DFT results

formula  space group  system  expt.  functional  remark  magnetic moment [μB/atom]
GdScSi  I4/mmm, #139  +1.5% biaxial strain parallel to (001)  -  PBEsol  -  2.62
MgMn3Hg2Te6  C2, #5  -  -  r²SCAN  -  1.25
rock-salt CoO  Fm-3m  -1.6% biaxial strain in the (110) plane  -  PBEsol  not the ground state  1.34
Ba3Mn2S6  I4/mmm  spins ferromagnetic  -  PBEsol  -  0.73
K2H4FeS2O10  P-1, #2  -  -  TASK  -  0.21
CoCuAuNi2  P4mm  +1.6% biaxial strain in the (001) plane  -  TM  -  0.54
PuB2C  R-3m, #166  -  -  PBEsol  -  1.16
ScRhNiSn  I-4m2  on the lattice of ScRhPtSn  -  BEEF-vdW  -  0.00
Mg2CdCo4O7  R3m, #160  -  -  PBEsol  -  0.81
HfMnAu6  C2/m, #12  +3.6% strain along [010], no Poisson relaxation  -  PBEsol  -  0.54
FeCo7  Fmmm, #69  -  -  PBEsol  -  1.71
C10H8Cl2CuI2N2  P-1, #2  -  -  EV93  -  0.04
La2FeO4  I4/mmm  -  -  PBEsol+SOC  -  0.41
CoPd2Ni9  I4/mmm, #139  I4/mmm site ordering, fraction of unlike pairs = 56%  -  BEEF-vdW  -  0.67
LiMnPO5  P-1, #2  -  -  HSE06  -  0.00
Ti2Nb3Co5  P4/mmm, #123  using the Ti2Nb3Ru5 cell parameters  -  PBEsol+SOC  -  0.69
Co5Mn2  C2/m, #12  using the Co5Pd2 cell parameters  -  PBEsol  doubtful  1.77
PuCo3C  Pm-3m, #221  -  -  PBEsol+SOC  doubtful  0.01
Sr3Mn2O5  Immm  -  -  HSE06  -  0.73
Cr2Pd3Pt5  Pm, #6  ferromagnetic (001) sheets with alternating magnetization  -  r²SCAN  -  0.00
Nb3CrN4  R-3m, #166  using the Hf3CrN4 cell parameters  -  LDA  doubtful  0.26
Ta4V2FeCo  P4/mmm, #123  -  -  r²SCAN  -  0.12
CoFeBi2O8  Cmmm  +1.5% biaxial strain in the (100) plane  -  WC  doubtful: the result may owe much to the strain of another method's geometry  0.39
MnNi6Ga  P4/mmm, #123  -  -  r²SCAN+SOC  -  0.78
WV2CrN4  Cmmm, #65  -  -  LDA  -  0.22
L12 Fe3Pt  Pm-3m, #221  -  saturation moment per atom 2.2 μB (Cu3Au (L1_2) type, ordered, extrapolated to 0 K, magnetization)  r²SCAN  -  2.32
CrCo5  P4/mmm, #123  -  -  optB88-vdW  -  0.94
Pt2PdNi4  C2/m, #12  ferromagnetic (010) sheets with alternating magnetization  -  PBEsol  -  0.00
SrBiFeSnO6  R3, #146  using the SrBiFeTiO6 cell parameters  -  B1WC  -  0.50
MnCo5Ga2  I4/mmm, #139  -  -  LDA  -  1.08
SrCaFeGeO6  F-43m  -  -  LDA (VWN)  -  0.36
MnPd4  P-1  -0.5% uniaxial strain along [010]  -  PBEsol  -  0.00